DFT results

At the LAK on r2SCAN geometries level, Zn2SnO4 (P4122) doped to 3.1×10²¹ cm⁻³ with Ta on the Zn sublattice (12.5% of sites) (periodic array of neutral dopants, site beside 6 O, at the undoped r2SCAN lattice, site symmetry 1, no spin-orbit coupling) (remark: not checked against measurements; its carriers are neither clearly free nor bound) shows a theoretical second-lowest minority-spin in-gap impurity band, mean energy above the VBM of 2.07 eV, a theoretical second-lowest minority-spin in-gap impurity band bottom relative to the VBM of 1.30 eV, a theoretical upper band edge of the second-lowest minority-spin defect band in the gap, relative to the valence band top of 2.44 eV, a filling of the second-lowest spin-minority impurity band within the gap of 100 %, a Ta share of the second-lowest minority-spin impurity band in the gap of 6 % and a 2nd-lowest minority-spin in-gap IB weight on Ta's neighbors of 40 %.
At the r²SCAN level, an O interstitial neighboring an O interstitial in o-HfO2 in Pca21, no. 29 (charge -4, at a 3-fold site of O, C1 symmetry, atom: the defect's O with the longer distance to its nearest Hf, with 3 Hf and 4 O as neighbours) shows an on-site force constant along the stiffest axis (all other atoms fixed) of 29.8 eV/Å², a self-force constant along the middle principal axis with the rest of the lattice frozen of 16.5 eV/Å² and an on-site force constant along the softest direction (all other atoms fixed) of 7.84 eV/Å².
According to r2SCAN+rVV10, a free-standing (110) film of 6 cation layers cut from rutile (P42/mnm) TiO2 (2×1 cell, bare, doped with 2 Gd for Ti and 1 O vacancy per 38 Å² cell, dopants in the outermost cation layer) (remark: not checked against measurements; includes a lasting rearrangement of the host; the k-mesh can miss a band edge; 4f levels left out) has an ionisation energy I for the face near the dopant sites of 7.10 eV, an ionization energy (IE) on the side opposite the dopants of 7.59 eV, an electron affinity of the surface near the dopants of 4.84 eV, an electron affinity Eea of the film face away from the dopants of 5.32 eV and a theoretical VBM–CBM gap (counting any surface states) of 2.26 eV.
At the r²SCAN level, a Zn atom (neighbours O at 1.93, 1.95, 2.08, 2.20 and 2.39 Å; nearest metal Zn at 2.95 Å; 2.58 Å from the defect) at interstitial H (charge +1; as a hydroxyl; nearest metals Zn at 2.6 Å, Ga at 2.8 Å, In at 2.8 Å, In at 2.8 Å and Ga at 2.9 Å) in amorphous phase of In-Ga-Zn-O with 2:1:3 cation stoichiometry (remark: not checked against measurements; a learned potential made the glass; includes a lasting rearrangement of the glass; without the cell's charged background, about 0.2 eV higher per unit of positive charge; with the core hole its sign may differ) shows an initial-state Zn 1s core-level shift (CLS) from the mean Zn binding energy in the defect-free film of -0.18 eV and a change in the atom's initial-state Zn 1s binding energy on introducing the defect of -0.32 eV.
At the HSE level, Ir on the Sr site in cubic O3SrTi shows a distance between Ir and its nearest neighbor O in the +5 charge state of 1.65 Å, an Ir off-site displacement, q = +5 of 0.96 Å, a distance between Ir and its nearest neighbor O in the +4 charge state of 1.70 Å, an Ir off-site displacement, q = +4 of 0.97 Å, a distance between Ir and its nearest neighbor O in the +3 charge state of 1.92 Å and an Ir off-site displacement, q = +3 of 0.99 Å.
According to rev-vdW-DF2, the band of the bend of OH bonded to Si (mixed with the rock of CH3 bonded to N; the higher in wavenumber of 2 such; one mode per cell) at the reacting site after the step O-HfCl3* + MeNH2 → O-HfCl2(NHMe)* + HCl (earlier: HfCl4 binds at O-H and loses Cl as HCl) on OH-terminated α-cristobalite SiO2(101) with 4.9 single Si-OH groups per nm² (1.6 nm² cell) (remark: not checked against measurements; the product may have lower forms) has an out-of-plane IR intensity per cell of 12 km/mol.
At the RPBE on r2SCAN geometries level, substitutional Sb in Ir in Fm-3m, no. 225 (remark: not checked against measurements) shows a dissolution energy of Sb, referenced to bulk Sb of 1.18 eV.
According to r²SCAN, an AlCTi2(0001) slab in P63/mmc, no. 194 (MAX-phase structure, 27.4 Å slab, relaxed in the 1×1 cell, cut between atomic planes 2.28 Å apart, with Ti outermost on one side and Al on the other, on the side cut with Al outermost, for the Ti atom 2.22 Å below the outermost atom) (remark: r2SCAN probably overstates the clean faces' magnetism) has an atomic displacement along the outward surface normal from the bulk-truncated position of 0.00 Å, a magnitude of the lateral shift from the unrelaxed bulk position of 0.00 Å, a Bader effective charge Q of 1.40 e, a d_min(Ti-C) of 2.112 Å and a site-resolved magnetic moment of 0.00 Bohr magnetons.
At the PBEsol on r2SCAN geometries level, vacancy-assisted Ga migration in NbSi2 in P6222, no. 180 (on Si's site, paired with a vacancy of Si, rich limits set by the pure elements or spontaneous vacancies, ignoring other compounds) (remark: the same calculation in r2SCAN missed its lab check; diffusion in real samples may be far faster) shows a diffusion activation energy at the equilibrium vacancy concentration under Nb-rich conditions of 2.51 eV and a diffusion activation energy at the equilibrium vacancy concentration under Si-rich conditions of 3.49 eV.
At the HISS level, a Ga-on-As antisite in zinc-blende AsGa in F-43m, no. 216 (net spin 3 μB at charge +1 and 2 μB at charge 0) (remark: the spin is unsure; such values missed their lab check) shows a structural relaxation energy of the q = +1 state from the atomic positions of the q = 0 state of 0.26 eV, a Huang-Rhys parameter for charge state +1, from the relaxed geometry of charge state 0 of 15, an effective mode energy in charge state +1, one-dimensional +1/0 configuration coordinate of 17 meV, a structural relaxation energy of the q = 0 state from the atomic positions of the q = +1 state of 0.32 eV, a Huang-Rhys parameter for charge state 0, from the relaxed geometry of charge state +1 of 15 and an effective mode energy in charge state 0, one-dimensional +1/0 configuration coordinate of 21 meV.
At the HSE level, Cl on O's site next to Si on Zr's site in monoclinic ZrO2 in P21/c (in its lowest form at each charge) (remark: not checked against measurements) shows an ε(+1/-1) − Ev of 4.93 eV, a dε(+1/-1)/dP, referenced to the VBM of 2 meV/GPa and a pressure coefficient of the energy separation from the (+1/-1) level up to the CBM of -6 meV/GPa.
According to optB88-vdW//rev-vdW-DF2, SiH3CH3* on Mo3Si(110) (Si-terminated) with 8.9 Cl per nm² pre-adsorbed (1.35 nm² cell) (remark: the same calculation in rev-vdW-DF2 missed its lab check on clean surfaces) has an Ead (negative = bound) of -0.26 eV.
At the ωB97X-D3(BJ) level, the transition state of the gas-phase oxygen transfer Mo(EtCp)2 + N2O → MoO(EtCp)2 + N2 (triplet path) shows an imaginary frequency ν‡ (absolute value) of 501 cm^-1, a Hirshfeld charge of the first reactant fragment of 0.37 e and a summed atomic spin populations Σρ_spin of the reactant 1 fragment of 1.02.
At the HSE level, interstitial P in rhombohedral Bi2Te3 in R-3m, no. 166 shows a distance between P and its nearest neighbor Te in the +3 charge state of 2.51 Å and a distance between P and its nearest neighbor Te in the -1 charge state of 2.41 Å.
At the HSE06 on r2SCAN geometries level, a Ga atom (bonded to 4 O; 2.91 Å from the defect) at interstitial H (charge -1; as H on metal; nearest metals Zn at 1.6 Å, Ga at 1.8 Å, Ga at 2.9 Å, Zn at 3.1 Å and Zn at 3.2 Å) in amorphous gallium zinc oxide with an atomic Ga:Zn ratio of 2:1 (remark: such values missed their lab check; a learned potential made the glass; usually not the lowest form at this charge) shows a ⁷¹Ga quadrupole coupling constant (C_Q) of -21.8 MHz.
At the RPBE//r2SCAN+rVV10 level, the reaction 1/2 H2(g) → H(surface) on H-covered Au(100) at a coverage of 3.0 H atoms/nm², starting from the clean surface (1.34 nm² cell) (remark: r2SCAN+rVV10 missed its lab check) shows a cumulative average reaction energy up to this coverage, starting from zero of 0.23 eV and an average ΔE of reaction over the coverage range from 0.7 per nm² to the present coverage of 0.22 eV.
At the r2SCAN+rVV10//rev-vdW-DF2 level, Al(CH3)3Cl/Ni2Al3(10-11) (Al-terminated) (remark: the same calculation in rev-vdW-DF2 missed its lab check; some starts fell apart, so it may be short-lived) shows a formation energy ΔEf with respect to solid aluminum and gaseous CH4, HCl and H2 of -0.98 eV.
At the r2SCAN molecular dynamics level, one impact of a neutral 50 eV Ar atom on Cl:Si0.5Ge0.5(100)-2×1 with one terminal Cl on each of the two atoms of every dimer (incident along the normal, aimed at a point 0.1 Å from the highest Si atom, on a line that passes 0.64 Å from Cl 1.9 Å above the top and 0.10 Å from Si at the top, slab at 0 K, depths below the host's highest atom, negative above it) (remark: one trajectory, not a mean) shows an E_kin of the slab at 599.2 fs of 7.62 eV.
At the r2SCAN+rVV10 level, the etch step (*N)(*O)2SiF + HCl(g) → (*N)(*O)SiClF + *OH (HCl breaking the Si-O back bond) on non-crystalline Si2N2O with functional groups at areal densities of 1.7 nm⁻² (NH2), 3.4 nm⁻² (OH) and 3.4 nm⁻² (NH) (at the Si that starts bonded to F at 1.59, O at 1.62, O at 1.62 and N at 1.70 Å, whose 1.62 Å bond breaks, 1.18 nm² cell) (remark: one patch of a glass that a learned potential made; one site of one small amorphous model; the surface is metastable, as it has a lower form) shows a TS Hirshfeld charge (reacting Si atom) of 0.57 e, a TS Hirshfeld charge (reacting Cl atom) of -0.23 e and a TS Hirshfeld charge (reacting H atom) of 0.12 e.
At the r2SCAN molecular dynamics level, one impact of a neutral 35 eV Ar atom on restructured amorphous Si3N4 with fluorine and NH (incident along the normal, on a line that passes 1.77 Å from H 0.7 Å above the top and 1.30 Å from N at the top, slab at 0 K, depths below the host's highest atom, negative above it) (remark: one trajectory, not a mean; a learned potential made the glass) shows a potential energy gained by the system at time 1 fs of 0.00 eV, a potential energy gained by the system at time 6 fs of 0.17 eV, a potential energy gained by the system at time 11 fs of 1.32 eV, a potential energy gained by the system at time 16.3 fs of 5.27 eV, a potential energy gained by the system at time 22.1 fs of 10.02 eV and a potential energy gained by the system at time 29.1 fs of 15.92 eV.
At the PBE0-D3(BJ) on r2SCAN+rVV10 geometries level, the reaction Si-O + HCl → Si-Cl + H-O of one molecule with one Si-O bond in glassy HfSiO4 (at one 1.62 Å bond picked as typical, with the attacked Si bonded to 4 O, and the leaving O to 2 Si at an angle of 138° to the bond) (remark: a learned potential made the glass; the attacked bond doesn't fully break) shows a theoretical HOMO–LUMO gap of the transition-state cell at Γ of 5.96 eV and a theoretical Γ-point band gap of the product supercell of 6.33 eV.
According to ωB97M-V/SMD//B3LYP-D4, the reaction in water in which H2O2, acting with the F⁻ anion, oxidizes the Ge–Si bond of GeH3-SiH3 (a molecular model of SiGe) (3 further explicit waters, etchant at 1 mol/L, its parts already together, multistep oxidation) (remark: this method missed its lab check; no saddle was found, so a constrained structure stands in for it) has a TS2 electronic energy (Ge-Si bond breaks, vs. free reactants) of 19.7 kJ/mol and a ΔE‡_elec (separated reactants → TS3, Si–O bond formation) of 15.4 kJ/mol.
According to HSE06 ΔSCF on r2SCAN+rVV10 geometries, a surface Al atom (bonded to 5 O, and to N of the adsorbate; 1.9 Å below the adsorbate-free surface's top heavy atom) beside intact adsorbed (3-aminopropyl)triethoxysilane on amorphous Al2O3 with 7.2 OH groups/nm² (coverage 0.45 per nm²) (remark: its lab check passed, but had no case like this; one small patch, and a learned potential made the glass; the surface is metastable, as it has a lower form) has an aluminum 2p3/2 core-electron binding energy shift (ΔCEBE) from the same level in the substrate of 0.40 eV.
According to PBE0-D3(BJ)/SMD//B3LYP-D4, the aqueous cleavage of the Si-Si bond of SiH(OSiH3)2-SiH3 (a cluster model of silicon's native oxide) by acid hydrolysis with H3O⁺ (3 further explicit waters, etchant at 1 mol/L, direct path with no adduct) (remark: this method missed its lab check; probably too high, as the hydronium must stay beside the bond) has a Gibbs free energy of activation ΔG‡ at 25 °C for the greatest climb from the reactants or any previously reached minimum of 158.3 kJ/mol and a log10(k_Eyring/s⁻¹) per bond at 25 °C with 1 mol/L etchant of -14.9.